cubic yttrium(III) oxide (space group Ia-3), V_O–Ge_Y, charge -3, on the Y site with 6 O at 2.25 to 2.33 Å
functional: r2SCAN
remark: such values missed their lab check, which had only other elements
Y 3d initial-state CLS (binding-energy scale, perfect-crystal reference) of one atom at a distance of 4.2 Å from the defect centre: -0.93 eV
Y 3d initial-state CLS (binding-energy scale, perfect-crystal reference) of one atom at a distance of 4.5 Å from the defect centre: -0.94 eV
Y 3d initial-state CLS (binding-energy scale, perfect-crystal reference) of one atom at a distance of 4.6 Å from the defect centre: -1.08 eV